First-principles data

Task: estimate the LAK result for O6Sn2V [P42/mnm, tetragonal] (remark: not the ground state).
Answer: magnetic moment 0.11 μB/atom

Task: estimate the WC result for Br5Cs2Ni [P4/mmm, tetragonal].
Answer: largest local magnetic moment (spin contribution) 0.394 μB

Task: estimate the r2SCAN+D3(BJ)-ATM result for As7In8Sb [P-4m2, tetragonal] (+3.6% biaxial strain in the (001) plane).
Answer: volume 29.8 A^3/atom

Task: estimate the PET-MAD-S 1.6 (machine-learned potential) result for Au4Ti [Pnma, orthorhombic].
Answer: compression modulus 131 GPa

Task: estimate the optB88-vdW result for Au6Bi3SbSn2 [Amm2, orthorhombic].
Answer: average DOS within approximately ±0.4 eV of the Fermi level 0.439 states/eV per atom

Q: What does vdW-DF3-opt1 give for AuF6P [Fm-3m, cubic]?
A: The volume is 17.4 A^3/atom.

Q: What does PBEsol give for Al2RhTi2 [R3m, rhombohedral]?
A: The density is 5.375 g/cm^3, the ⟨dNN⟩ is 2.679 Å, the a is 2.881 Å and the mean bond length between the Rh site and its 6 nearest neighbours is 2.599 Å.

Q: What does r2SCAN give for Al5As2NSb2 [Cm, monoclinic] (at 2 GPa)?
A: The a is 6.782 Å, the lattice constant b is 4.035 Å, the cell length c is 16.46 Å, the density is 4.037 g/cm^3, the ⟨dNN⟩ is 2.302 Å and the shortest bond length from Sb to its first coordination sphere is 2.551 Å.

Task: estimate the r2SCAN result for TaS [I41md].
Answer: compression modulus 210 GPa

Q: What does PBEsol give for Cd2HgSn2Te5 [P-1, triclinic] (P-1 order with 56% unlike pairs)?
A: The density is 7.605 g/cm^3, the ⟨dNN⟩ is 3.012 Å, the a is 7.472 Å, the lattice constant b is 7.484 Å and the cell length c is 11.40 Å.

Q: What does PET-OMat-S (machine-learned potential) give for AlMg2NaSe4 [I-42m, tetragonal] (remark: without LO-TO splitting)?
A: The highest optical phonon frequency at Γ is 344 1/cm.

Q: What does MACE-MPA-0 (machine-learned potential) give for Ba2NiPdSb2 [P-6m2, hexagonal]?
A: The compression modulus is 49 GPa.